Calculated properties

Task: estimate the GFN1-xTB (tight binding) result for As2 Ga3 In1 P2 [Pm].
Answer: G_VRH 31.46 GPa, modulus of elasticity (Hill average) 81.50 GPa, In2PAs–Ga2PAs mixing energy (Pmn21 endmembers as reference) -124.6 meV per atom, Poisson's ratio νH in the Hill approximation 0.295, empirical Vickers hardness estimate 4.751 GPa and aggregate compressional wave velocity VP 4.795 km/s

Task: estimate the MACE-MPA-0 (machine-learned potential) result for Al3 Ba3 Ge1 Si2 [R32].
Answer: G_VRH 31.17 GPa, modulus of elasticity (Hill average) 75.07 GPa, highest Γ-point phonon frequency of the simulation cell 366.2 cm-1, BaAlGe–BaAlSi mixing energy (P-6m2 endmembers as reference) -2.309 meV per atom, Poisson's ratio νH in the Hill approximation 0.204 and aggregate compressional wave velocity VP 4.501 km/s

Q: What does PET-OMat-S+D3(BJ) (machine-learned potential) give for In4AsSb2P [Pm]?
A: The G_VRH is 20.24 GPa, the modulus of elasticity (Hill average) is 53.31 GPa, the highest Γ-point phonon frequency of the simulation cell is 285.5 cm-1, the In4AsSb3–In4AsP3 mixing energy (Amm2 endmembers as reference) is 28.71 meV per atom, the Poisson's ratio νH in the Hill approximation is 0.317 and the empirical Vickers hardness estimate is 3.056 GPa.

Task: estimate the PET-OMAD-S (machine-learned potential) result for C4 Ge1 Si4 Sn1 [Cm].
Answer: G_VRH 107.9 GPa, modulus of elasticity (Hill average) 263.8 GPa, highest Γ-point phonon frequency of the simulation cell 819.9 cm-1 and SnSi4Ge5–SnSi4C5 mixing energy (Imm2 endmembers as reference) 162.8 meV per atom

Task: estimate the MACE-MPA-0 (machine-learned potential) result for Ti2MnB6 [R-3m].
Answer: G_VRH 221.1 GPa, modulus of elasticity (Hill average) 506.0 GPa, highest Γ-point phonon frequency of the simulation cell 910.2 cm-1, MnB2–TiB2 mixing energy (P6/mmm endmembers as reference) 17.61 meV per atom, Poisson's ratio νH in the Hill approximation 0.144 and aggregate compressional wave velocity VP 10.44 km/s

Task: estimate the MEAM (force field) result for Co2 Cu1 [P-3m1].
Answer: G_VRH 70.24 GPa, modulus of elasticity (Hill average) 188.0 GPa, elastic stiffness constant C11 307.0 GPa, elastic stiffness constant C12 146.8 GPa, elastic stiffness constant C13 137.4 GPa and elastic stiffness constant C33 284.2 GPa

Q: What does PET-MAD-S 1.6 (machine-learned potential) give for C1 N3 Nb2 V2 [Cm]?
A: The G_VRH is 115.1 GPa and the modulus of elasticity (Hill average) is 300.9 GPa.

Task: estimate the SevenNet-0 (machine-learned potential) result for Ag1 Al4 Ni3 [R-3m].
Answer: G_VRH 37.41 GPa, modulus of elasticity (Hill average) 102.6 GPa, elastic stiffness constant C11 157.9 GPa, elastic stiffness constant C12 103.0 GPa, elastic stiffness constant C13 102.6 GPa and elastic stiffness constant C33 308.8 GPa

Task: estimate the EAM (force field) result for Fe2 Ni3 Pt3 [P4mm].
Answer: G_VRH 53.24 GPa, modulus of elasticity (Hill average) 145.9 GPa, elastic stiffness constant C11 264.8 GPa, elastic stiffness constant C12 154.9 GPa, elastic stiffness constant C13 174.8 GPa and elastic stiffness constant C33 184.3 GPa

Task: estimate the MACE-MPA-0 (machine-learned potential) result for Al2 In1 O6 Sc1 [Cm].
Answer: G_VRH 56.95 GPa, modulus of elasticity (Hill average) 152.2 GPa, highest Γ-point phonon frequency of the simulation cell 739.5 cm-1, ScAl3O6–ScIn3O6 mixing energy (Cm endmembers as reference) 33.92 meV per atom, Poisson's ratio νH in the Hill approximation 0.336 and aggregate compressional wave velocity VP 7.139 km/s

Task: estimate the PBE+D3(BJ) result for Hf1 S3 Se1 Sn1 [C2/m].
Answer: G_VRH 21.19 GPa, modulus of elasticity (Hill average) 53.11 GPa, highest Γ-point phonon frequency of the simulation cell 322.2 cm-1, Sn2SeS3–Hf2SeS3 mixing energy (P-3m1 endmembers as reference) 49.79 meV per atom and Poisson's ratio νH in the Hill approximation 0.253

Q: What does MACE-MPA-0+D3(BJ) (machine-learned potential) give for In4 S1 Se1 Te2 [Pm]?
A: The G_VRH is 10.83 GPa, the modulus of elasticity (Hill average) is 27.83 GPa, the highest Γ-point phonon frequency of the simulation cell is 251.0 cm-1, the In4Se3S–In4Te3S mixing energy (Pm endmembers as reference) is 0.234 meV per atom and the Poisson's ratio νH in the Hill approximation is 0.285.